{"formula": "MoO(NH3)Cl3 adsorbed on Mo/N-terminated β-Mo2N(001)", "xc": "rev-vdW-DF2", "d(Mo–O) in the adsorbate [angstrom]": 1.86}